DFT results

| crystal | symmetry | theory | density-of-states mass of conduction electrons [mₑ] | effective DOS Nc (T = 300 K) [cm^-3] | spacing of the two lowest conduction bands in the spin channel of the CBM [eV] | mh* [mₑ] | hole DOS mass mdh [mₑ] | hole effective density of states (Nv) at 300 K [cm^-3] |
|---|---|---|---|---|---|---|---|---|
| Am(OH)3 | P6_3/m, no. 176 | r²SCAN | 27 | 3.6e+21 | 0.00 | 28 | 20 | 2.2e+21 |